First-principles data

scission of surface-bound HCOOH into surface-bound HCO and OH on Rh(100) by optB88-vdW//rev-vdW-DF2 (remark: not checked against measurements) → ΔEr (each adsorbed species calculated separately) -0.70 eV
*NH3 → *NH2 + *H on Ir(111) predosed with chlorine to 7.8 atoms nm⁻², surface cell area 1.03 nm² by r2SCAN+rVV10//rev-vdW-DF2 (remark: not checked against measurements; the layer rearranges into a higher form than its reference, and a lower one may exist; the search may have missed a lower arrangement of the layer) → ΔEr (each adsorbed species calculated separately) 1.54 eV